transition-state theory on optB88-vdW//r2SCAN+rVV10 (no better than guessing on published processes) run on bare Ru(0001) versus amorphous HfO2 with 6.7 OH per nm², initial uptake of (cyclopentadienyl)tris(dimethylamido)hafnium after the inhibitor 2,2,6,6-tetramethyl-3,5-heptanedione (enol) (100 Pa; a layer with a one-molecule gap in each cell wherever it stays), precursor at 10 Pa (remark: r2SCAN+rVV10 missed its lab check on sticking probabilities; first steps on ideal surfaces, not a film's selectivity; one patch of a glass that a learned potential made; this approach missed its lab check on selectivity; uptake on Ru(0001) is rough) finished: base-10 logarithm of the uptake rate on Ru(0001) relative to HfO2 at 150 °C = 0.0, base-10 logarithm of the uptake rate on Ru(0001) relative to HfO2 at 250 °C = 0.0